sapphire (Al2O3), Hf_Al–Vac_O, charge -2, spin 1/2, about C1 symmetry, nucleus: Al with 6 O at 1.79 to 2.00 Å, 3.0 Å from the atom with the most spin
functional: r2SCAN on HSE06 geometries
remark: the sign means little, as η is near 1
²⁷Al quadrupolar coupling constant: -3.97 MHz

otherwise unpassivated GaSb(110) surface, reaction CH3* + H* → CH4(g) (recombinative desorption) at two top atoms that face each other across a trough (Ga-CH3 and Sb-H), A = 1.58 nm² per surface cell
functional: HSE06-D3(BJ)//r2SCAN+rVV10
remark: not checked against measurements
energy of reaction to the separated products: -0.68 eV
energy change of reaction up to the adsorbed products: -0.91 eV
desorption energy of the gas-phase product: 0.23 eV

intact O2 molecule in the interstitial space of amorphous In–Ga–Zn oxide (In/Ga/Zn = 1/1/2), averaged over sites bordering voids, Fermi level at the bottom of the conduction band, O2 gas as reference
functional: DD-PBE0
remark: a learned potential made the glass; not checked against measurements, and a related check on crystals missed; without dispersion
formation energy in charge state -1: -0.09 eV

SF6 on clean Cu2O(111), coverage 0.81 per nm², reacted: split into SF3 (unbound) and 3 × F (on Cu), 3 S-F bonds opened
functional: r2SCAN+rVV10
remark: not checked against measurements; other products may be lower
energy of reactive adsorption from the gas phase, negative for exothermic adsorption: -2.47 eV

substitutional H on an O site in amorphous indium antimony oxide (In/Sb = 5/1)
functional: r²SCAN
remark: a learned potential made the glass; not checked against measurements; the RPA puts such levels lower in energy; some of its traps are shallow in r2SCAN, and may ionise in a larger cell
standard deviation of the ε(+1/-1) transition level across defect sites: 0.09 eV
std. dev. of ε(+1/-1) across sites, each charge state taken after any hop to lower energy: 0.20 eV

TaN in P-6m2, Zn_Ta center, chemical-potential range limited by precipitation of the pure elements or by vacancies forming spontaneously, without other compounds as competing phases
functional: optB86b-vdW on r2SCAN geometries
remark: not checked against measurements
solution energy of Zn under Ta-rich conditions, relative to bulk Zn: 4.07 eV
solution energy of Zn under N-rich conditions, relative to bulk Zn: 1.41 eV

CH3OH* → CH2OH* + H* on acac-precovered Ir(111) (1.9 acac/nm²), 1.61 nm² cell, acac: acetylacetonate
functional: harmonic transition-state theory on rev-vdW-DF2
remark: this method missed its lab check on clean surfaces' barriers; any barrier to entering the layer is left out
base-10 logarithm of the reaction probability per incident gas molecule at 300 °C, if not blocked by the layer: -2.1

hydroxylated monoclinic ZrO2(-111), with 4.5 bridging OH per nm², Cl atom (bonded to 2 F, and to O of the surface) of intact adsorbed ClF3, coverage 0.75 per nm²
functional: PBEsol ΔSCF on r2SCAN+rVV10 geometries
remark: its lab check passed, but had no case like this; at best metastable, as a reacted form is lower; less sure, as electrons probably drifted into a level that the hole pulls down
binding energy E_b of the chlorine 2p3/2 level with respect to the vacuum level of the surface without adsorbates (calibrated to one measured line): 207.97 eV

amorphous phase of In-Ga-Zn-O with 3:2:1 cation stoichiometry, Zn atom (bonded to 4 O; 3.53 Å from the defect) at an O vacancy (charge +2; the missing O was bonded to 1 In and 2 Ga; nearest metals In at 2.3 Å, Ga at 2.3 Å, Ga at 2.4 Å, In at 2.9 Å and In at 3.4 Å)
functional: LAK on r2SCAN geometries
remark: such values missed their lab check; a learned potential made the glass; includes a lasting rearrangement of the glass
⁶⁷Zn quadrupole coupling C_Q (eQV_zz/h): 23.7 MHz

bare bixbyite Y2O3(111), reaction Y* + CH3SH(g) → Y(SCH3)* + H* (on O) at a top Y atom (originally bonded to 5 O), 1.94 nm² cell
functional: r2SCAN+rVV10
remark: not checked against measurements; a state may be metastable
ligand uptake energy (negative = exothermic): -2.04 eV

hexagonal La2O3 in P-3m1, Si on La's site next to Zr on La's site, charge +1, spin 1/2, about Cs symmetry, nucleus: Si with 4 O at 1.64 to 1.70 Å, 1 Zr at 3.09 Å and 2 La at 3.23 Å, part of the defect, 3.09 Å from the atom with the most spin
functional: r2SCAN on HSE06 geometries
remark: this charge is never the stable one
N↑ − N↓ in the atom's Voronoi cell: 0.008 electrons

BH2 on the (0001) surface of ruthenium precovered with 23.6 boron atoms per nm², in-plane cell area 1.02 nm²
functional: r2SCAN+rVV10//rev-vdW-DF2
remark: the same calculation in rev-vdW-DF2 missed its lab check on clean surfaces; the layer has a lower arrangement that the search missed; the search may have missed a lower arrangement of the layer
formation energy ΔE_f with respect to gaseous BH3 and H2: -1.87 eV
weakening of adsorption relative to the clean surface (positive if weaker): 0.68 eV